DFT results

- amorphous In-Ga oxide (In:Ga = 3:1), In atom (bonded to 6 O; to 5 O without the defect; 3.76 Å from the defect) at interstitial H (charge -1; as H on metal; nearest metals Ga at 1.6 Å, In at 2.4 Å, In at 3.1 Å, In at 3.3 Å and Ga at 3.6 Å): HSE06 on r2SCAN geometries (remark: such values missed their lab check, which had only other elements; a learned potential made the glass; usually not the lowest form at this charge; includes a lasting rearrangement of the glass) ¹¹⁵In nuclear quadrupole coupling constant (C_Q) 240 MHz
- amorphous In-Ga oxide (In:Ga = 2:1), In atom (bonded to 6 O at 2.05 to 2.52 Å), defect-free, quenched sample 8: LAK on r2SCAN geometries (remark: such values missed their lab check, which had only other elements; a learned potential made the glass) ¹¹⁵In nuclear quadrupole coupling constant (C_Q) 337 MHz
- Cl at the Σ3 (111)[1-10] symmetric tilt grain boundary in bcc W, solute coverage of 1.44 nm⁻²: RPBE (remark: the same calculation in r2SCAN missed its lab check) strongest-binding-site segregation energy, relative to the most stable site in bulk W (negative if bound) -2.00 eV
- 4H-silicon carbide [P6_3mc], vanadium dopant on a Si site complexed with an interstitial F atom, energetically preferred configuration in each charge state: HSE (remark: not checked against measurements) ΔE_f (q = -2, E_F = E_VBM) at a hydrostatic volume change ΔV/V_0 = -1.5% 321 meV, ΔE_f (q = -2, E_F = E_VBM) at a hydrostatic volume change ΔV/V_0 = +1.5% -314 meV, change in defect formation energy at -2% biaxial strain in the (001) plane for charge state -2, with the Fermi level at the VBM 590 meV, change in defect formation energy at +2% biaxial strain in the (001) plane for charge state -2, with the Fermi level at the VBM -944 meV, ΔE_form (-1% strain, uniaxial stress ∥ [100], q = -2, E_F at VBM, most stable orientation) 0 meV, ΔE_form (+1% strain, uniaxial stress ∥ [100], q = -2, E_F at VBM, most stable orientation) -231 meV
- H2O2* → 2 OH* on Ir(111) with 1.9 EtCp/nm² preadsorbed, in-plane cell area 1.61 nm²: optB88-vdW//rev-vdW-DF2 (remark: the same calculation in rev-vdW-DF2 missed its lab check on clean surfaces' barriers) transition-state energy relative to the adsorbed reactant 0.01 eV, reverse barrier height, E_b,rev, from products at infinite separation on the surface 2.49 eV
- 2H-aluminum nitride, Os dopant on an Al site, charge 0, spin 1/2, about Cs symmetry, nucleus: Al with 4 N at 1.88 to 1.90 Å, 3.15 Å from the atom with the most spin, mean of 2 alike: HSE quadrupole coupling constant C_Q(²⁷Al) -1.83 MHz, electric field gradient asymmetry parameter 0.36, atomic spin population (Voronoi partitioning) 0.007 electrons, PAW-sphere s spin population of the atom 0.002 electrons, atomic p spin population ρ_p (PAW sphere) 0.001 electrons, integrated d spin density inside the atomic PAW sphere 0.001 electrons
- aqueous [Al(C6H15NO3)(H2O)5]³⁺, octahedral, singlet, ligand bound by 1 alcohol O, protonated at alcohol O ×2 and amine N; ligand, in any protonation state: triethanolamine: ωB97M-V/SMD//B3LYP-D4 with no outer waters partial charge on Al from IAO population analysis 1.50 e, intrinsic atomic orbital charge on the triethanolamine ligand 0.57 e, average IAO charge per water ligand 0.18 e, maximum hydrogen IAO charge 0.452 e
- cubic yttrium oxide [Ia-3], F dopant on an O site complexed with an interstitial H atom, charge -1, spin 1/2, about C1 symmetry, nucleus: F with 4 Y at 2.35 to 2.46 Å and 1 H at 2.48 Å, part of the defect, 2.35 Å from the atom with the most spin: PBEsol on HSE06 geometries atomic spin population (Voronoi partitioning) 0.006 electrons
- a free-standing (-111) film of 6 cation layers cut from monoclinic (P21/c) ZrO2, bare, doped with 1 Be for Zr and 1 O vacancy per 44 Å² cell, dopants in the second cation layer: r2SCAN on r2SCAN+rVV10 geometries (remark: not checked against measurements; includes a lasting rearrangement of the host; includes a move of the O vacancy to the surface) Be solution energy with wurtzite BeO as the Be source and monoclinic ZrO2 as the sink 2.408 eV per Be, change in vacuum-level discontinuity on dopant incorporation (surface near the dopants minus remote surface) -0.27 eV
- Sn 2-mer on clean Ge(100) reconstructed p(2×2) with buckled dimers, most favorable adsorption geometry found, cluster unreacted with the surface: GGA-PBEsol (remark: the same calculation in r2SCAN+rVV10 missed its lab check; the program warned about an electronic state) average energy per atom needed to remove all atoms of the cluster from the surface to vacuum as free atoms 3.66 eV
- (111) crystal plane of beta-phase PbF2, as a surface, reaction Pb(CO)* + 2 F* → Pb vacancy + PbF2(CO)(g) at a top Pb atom (originally bonded to 7 F), surface area of 1.35 nm² per cell: ωB97M-V//r2SCAN+rVV10 (remark: not checked against measurements; a state may be metastable; the vacancy's form may be peculiar to r2SCAN+rVV10) E_des of the etch product 1.48 eV
- gaseous Ru(OH)F4: PBE0-D3(BJ)//ωB97X-D3(BJ) spin-state splitting ΔE_DQ = E(doublet) − E(quartet) 27.8 kJ mol⁻¹
- Al-Ir compound Al3Ir [P6_3/mmc], freestanding [2-1-10]-oriented nanowire, 1.6 nm in diameter,, 56 atoms per unit cell, composition Al42Ir14: r²SCAN (remark: not checked against measurements; partly reconstructed from the ideal cut) energy per atom relative to the bulk crystal at 0 K 0.382 eV atom⁻¹, energy relative to bulk, normalised to the nominal surface area (T = 0 K) 1.60 J/m2
- SiH4 on Cl-precovered (8.2 Cl/nm²) Ru/Si-terminated CsCl-type RuSi(110), in-plane cell area 0.97 nm²: rev-vdW-DF2 (remark: the surface itself rearranges; the layer has a lower arrangement that the search missed; the search may have missed a lower arrangement of the layer) d_min(Si–Ru), adsorbate Si to surface Ru 2.50 Å, d_min(H–Ru), adsorbate H to surface Ru 1.67 Å, longest Si-H bond length in the adsorbate 1.75 Å
- dissociative (e,2e) ionization of gas-phase Cr(CO)5(PH3) to CO⁺ and neutral Cr(CO)4(PH3): ωB97M-V//ωB97X-D3(BJ) (remark: not checked against measurements) 0 K thermochemical threshold energy 15.87 eV
- bare wurtzite ZnO(10-10), F atom (in C5HF6O2; bonded to C; one of 6 alike) of reacted hexafluoroacetylacetone (enol) (split into C5HF6O2 (on Zn) and H (on O)), coverage 0.75 per nm²: PBEsol ΔSCF on r2SCAN+rVV10 geometries (remark: its lab check passed, but had no case like this; other products may be lower) F 1s core-level binding energy (CLBE, from the surface's pre-adsorption vacuum level, aligned to one measured peak) 692.91 eV
- bare Si(100) p(2×2) surface with tilted dimers, O atom (in O4Ru; bonded to Ru, and to Si of the surface; O-Ru 2.04 Å, O-surface Si 1.60 Å; one of 2 alike) of reacted RuO4 (inserted into a surface Si-Si bond), θ = 0.85 nm⁻²: HSE06 ΔSCF on r2SCAN+rVV10 geometries (remark: not checked against measurements; other products may be lower) O 1s BE shift (reference: O attached to Ru in RuO4 vapor) -4.62 eV
- rhombohedral BaTiO3 [R3m], interstitial Ni, with the pure elements as reservoirs: rev-vdW-DF2 with HSE06 band edges (remark: a lower state may be missing; not checked against measurements) formation energy with the Fermi level at midgap 2.08 eV, stable charge state q at midgap E_F 2 e
- pristine TiN(100), surface Ti atom (bonded to 5 N, and to I of the adsorbate; 0.1 Å below the adsorbate-free surface's top heavy atom) beside intact adsorbed HI, θ = 0.86 nm⁻²: RPBE ΔSCF on r2SCAN+rVV10 geometries (remark: its lab check passed, but had no case like this; its calibration, in a metal, may not carry over; at best metastable, as a reacted form is lower) Ti 2p3/2 core-level binding energy relative to E_F (calibrated against one experimental peak) 454.79 eV
- SiH2Cl2* → SiHCl2* + H*, Co/Si-terminated CoSi(100), 0.6 iPr-dad nm⁻² precoverage, 1.56 nm² cell, iPr-dad: 1,4-diisopropyl-1,4-diazabutadiene: harmonic transition-state theory on optB88-vdW//rev-vdW-DF2 (remark: the same calculation in rev-vdW-DF2 missed its lab check on clean surfaces' barriers; an adsorbed state may be short-lived) log10 of the forward rate coefficient in s⁻¹ at 200 °C 10.2, log10 of the forward rate coefficient in s⁻¹ at 300 °C 10.8, log10 of the forward rate coefficient in s⁻¹ at 400 °C 11.2
- α-AlF3(01-12) with one added AlF3 unit, reaction Al(dmae)2* + F* → AlF(dmae)2(g) (dmae = 2-dimethylaminoethoxide) at the added Al atom (originally bonded to 5 F), 1.92 nm² cell: HSE06-D3(BJ)//r2SCAN+rVV10 (remark: not checked against measurements) E_des of the etch product 3.66 eV
- fully strained Si0.5Ge0.5 epilayer on (001)-oriented silicon, Ge atom (bonded to 3 Si at 2.38 to 2.40 Å and 1 Ge at 2.43 Å; 3.8 Å from the defect's centre; 0.7 Å into the Si0.5Ge0.5 from the interface) at a Ge vacancy (charge 0; 3.5 Å into the Si0.5Ge0.5 from the interface) in a stack: HSE06 ΔSCF (remark: atoms' shifts narrowly missed their lab check; one small model of the interface) Ge 2p XPS chemical shift relative to the average binding energy inside defect-free Si0.5Ge0.5 -0.11 eV
- wurtzite ZnO with Ca on 25% of the cation sites, (0001) film at +2% biaxial strain, one quasi-random Zn36Ca12O48 cell: r2SCAN+rVV10 average Born effective charge of Zn perpendicular to the c axis 2.07 e, mean Z*_∥(Zn), parallel to c 2.05 e, average Born effective charge of Ca perpendicular to the c axis 2.23 e, mean Z*_∥(Ca), parallel to c 2.37 e, average Born effective charge of O perpendicular to the c axis -2.11 e, mean Z*_∥(O), parallel to c -2.13 e
- ordered Hf0.5Zr0.5O2 [P-1], K dopant on a Zr site, alloy with ordered site occupancies: DD-RSH-CAM (remark: a charge may not be stable) zero-phonon energy for electron capture at a centre of charge -2 4.14 eV, reorganization energy for electron capture by the q = -2 defect 1.65 eV, ⟨ħω⟩ (e⁻ capture, initial q = -2) 65 meV, lower bound on the electron–phonon coupling strength (Huang–Rhys S) for electron capture at defect charge -2 25.5, classical barrier for nonradiative electron capture in the -2 charge state 0.94 eV, emission peak energy for radiative electron capture in charge state -2 2.49 eV
- splitting of HfH(NH)* into Hf(NH)* and H* on the HfN(100) facet: non-spin-polarized r2SCAN+rVV10//rev-vdW-DF2 in VASP (remark: the same calculation in rev-vdW-DF2 missed its lab check; these minima needn't be the lowest) activation barrier of the forward step, referenced to the local minimum just before the saddle point 1.121 eV, E_a,rev from the local minimum directly following the TS 0.254 eV
- amorphous Ga-Zn-O with Ga:Zn = 1:1, Zn atom (bonded to 4 O; 3.85 Å from the defect) at an O vacancy holding two H (charge 0; as two H on metals; the missing O was bonded to 2 Ga and 1 Zn; nearest metals Ga at 1.8 Å, Ga at 2.1 Å, Zn at 2.1 Å, Ga at 3.5 Å and Zn at 3.7 Å): r²SCAN (remark: such values missed their lab check; a learned potential made the glass) electric quadrupole interaction constant C_Q(⁶⁷Zn) 21.6 MHz, quadrupolar asymmetry parameter η_Q 0.45
- diffusion of the interstitial O in bulk C54 TiSi2: rev-vdW-DF2 (remark: the same calculation in r2SCAN missed its lab check) migration energy 0.37 eV
- N added to a regular As-As bond near the interface of Al2O3 on the As-terminated (001) face of In0.5Ga0.5As, 1.2 Å below the upper Al2O3/As-terminated In0.5Ga0.5As(001) interface (interface 1), in the In0.5Ga0.5As: TASK (remark: one site in one model; one charge is only metastable; includes a wider rearrangement of the stack; the same calculation in HSE06 missed its lab check) E(0/-1) − E_V, with E_V of In0.5Ga0.5As -0.41 eV
- B1 magnesium oxide, B dopant on a Mg site complexed with a B dopant on a Mg site, q = +1, S = 1/2, approximately C2 symmetry: r2SCAN on HSE06 geometries (remark: this charge is never the stable one) total spin population on the B atoms 0.59 electrons, total spin population on the Mg atoms 0.03 electrons, total spin population on the O atoms 0.38 electrons
- regular Si–O bond near the a-SiO2/β-Ga2O3(-201) interface, 1.7 Å into the amorphous SiO2 from interface 1, total charge 0, reaction: Si-O + a free H atom → Si• + H-O: LC-ωPBE (remark: one path at one site in one model; the bonds that change differ from those named; an end point may not be fully relaxed; a higher saddle may be missing; more than one step, with one saddle converged; not checked against measurements) TS energy relative to the neutral site and a gas-phase H atom 1.42 eV
- pristine Cu2O(111), surface Cu atom (bonded to O, and to O of the adsorbate; 0.6 Å below the adsorbate-free surface's top heavy atom) beside intact adsorbed EtOH, θ = 0.81 nm⁻²: HSE06 ΔSCF on r2SCAN+rVV10 geometries (remark: its lab check passed, but had no case like this; another termination may be more stable; the surface is metastable, as it has a lower form; includes a rearrangement of the slab; less sure for a transition metal in a compound) Cu 2p3/2 binding energy shift relative to the substrate peak 0.31 eV
- hydroxylated α-Al2O3(0001), with 15.3 bridging OH per nm², reaction O-AlEt2* + O3 → O-AlEt(CH2CH2-OOOH)* (oxidant's insertion; following O-H* + AlEt3 → O-AlEt2* + C2H6; the grafted Al is bonded to one O and one OH of the surface), 1.37 nm² cell: r2SCAN+rVV10 product-state bond length of the newly formed C–O bond 1.46 Å, product-state bond length of the newly formed H–O bond 0.97 Å